DFT results

Cs2SnHg2Te4 in C2/m, (010) face, 7.0 Å film | PET-MAD-S 1.6+D3(BJ) (machine-learned potential) | surface energy γ: 0.28 J/m^2
MnNi3 in I4/mmm, (100) face, 3.5 Å film | DFT (PBEsol) | surface energy γ: 2.60 J/m^2